Computed values

Compound; Functional; Result
interface between Cu(001) and rhombohedral oxyfluoride-type YOF(0001); r2SCAN+rVV10; interfacial separation 2.36 Å
R-3m YOF(0001) on P-1 CaGe2O5(100); r2SCAN+rVV10; "separation work 0.773 J/m^2; shortest interatomic distance across the interface 2.24 Å; dipole-induced potential shift at the interface -0.360 eV"